Formula  System  Functional  Remark  Nearest nonbonded approach of adsorbate Cl to surface N [Å]  Largest Cl-H bond length change upon adsorption [Å]
HCl adsorbed on NH2/NH3-terminated GaN(0001), 3 NH2 and 1 NH3 per 4 top Ga atoms  intact molecule, surface coverage 0.95 nm^-2  r²SCAN+rVV10  the slab has an unscreened polarization field; at best metastable, as a reacted form is lower in r2SCAN+rVV10  3.18  0.004